First-principles data

According to HSE06 on r²SCAN geometries, a Ga atom (neighbours O at 1.79, 1.82, 1.86 and 1.89 Å; nearest metal Zn at 2.78 Å; 2.76 Å from the defect) at interstitial H (charge 0; as H on metal; nearest metals Zn at 1.8 Å, Ga at 2.8 Å, Zn at 2.9 Å, Zn at 3.0 Å and Zn at 3.2 Å) in amorphous In-Ga-Zn-O (In:Ga:Zn = 1:3:6) (remark: a learned potential made the glass; the structure isn't a minimum in HSE06; this method's Ga and In couplings were 30 to 70% too small in two measured radicals; the isotropic part lacks core polarization; this form is never the stable one in HSE06) has an A_iso(⁶⁹Ga) of -20.8 MHz, a principal value of A(⁶⁹Ga) with the smallest magnitude of -20.4 MHz, an intermediate-magnitude ⁶⁹Ga A-tensor principal component of -20.8 MHz and a principal value of A(⁶⁹Ga) with the largest magnitude of -21.2 MHz.

At the LAK on r²SCAN geometries level, a Ga atom (neighbours O at 1.85, 1.85 and 1.87 Å; H at 1.59 Å; nearest metal Ga at 2.98 Å; 1.59 Å from the defect) at an O vacancy holding two H (charge +1; as one H on metal and a hydroxyl; the missing O was bonded to 3 Ga; nearest metals Ga at 1.9 Å, Ga at 1.9 Å, Ga at 2.5 Å, Ga at 3.3 Å and Ga at 3.5 Å) in am-Ga2O3 (remark: not checked against measurements; a learned potential made the glass; the isotropic part lacks core polarization; this form is never the stable one in HSE06) shows an A_iso(⁶⁹Ga) of 111 MHz, a principal value of A(⁶⁹Ga) with the smallest magnitude of 107 MHz, an intermediate-magnitude ⁶⁹Ga A-tensor principal component of 107 MHz and a principal value of A(⁶⁹Ga) with the largest magnitude of 119 MHz.

At the HSE06 on r²SCAN geometries level, a Ga atom (neighbours O at 1.85, 1.90, 1.99, 2.04 and 2.29 Å; H at 1.84 Å; nearest metal Ga at 2.77 Å; 1.84 Å from the defect) with the most spin in its sphere at an O vacancy holding two H (charge +1; as H2; the missing O was bonded to 3 Ga; nearest metals Ga at 2.2 Å, Ga at 2.2 Å, Ga at 2.5 Å, In at 3.5 Å and Ga at 3.7 Å) in amorphous In-Ga oxide (In:Ga = 1:5) (remark: not checked against measurements; a learned potential made the glass; it may ionize in a larger cell; this method's Ga and In couplings were 30 to 70% too small in two measured radicals; the isotropic part lacks core polarization; this form is never the stable one in HSE06) shows an A_iso(⁶⁹Ga) of 1309 MHz, a principal value of A(⁶⁹Ga) with the smallest magnitude of 1263 MHz, an intermediate-magnitude ⁶⁹Ga A-tensor principal component of 1269 MHz and a principal value of A(⁶⁹Ga) with the largest magnitude of 1396 MHz.

At the LAK on r²SCAN geometries level, a Ga atom (neighbours O at 1.83, 1.84, 1.84 and 1.89 Å; nearest metal Zn at 2.98 Å; 2.34 Å from the defect) at interstitial H (charge 0; as H on metal; nearest metals Zn at 1.8 Å, Zn at 2.3 Å, Zn at 2.3 Å, Ga at 2.3 Å and Ga at 2.5 Å) in amorphous In-Ga-Zn-O (In:Ga:Zn = 4:1:1) (remark: a learned potential made the glass; the structure isn't a minimum in HSE06; the isotropic part lacks core polarization; this form is never the stable one in HSE06) shows an A_iso(⁶⁹Ga) of -51.0 MHz, a principal value of A(⁶⁹Ga) with the smallest magnitude of -48.8 MHz, an intermediate-magnitude ⁶⁹Ga A-tensor principal component of -51.3 MHz and a principal value of A(⁶⁹Ga) with the largest magnitude of -52.9 MHz.